DFT results

We ran DFT-LDA on Sr2Au (Fm-3m, No. 225) and found that its ΔH_f is -0.53 eV per atom.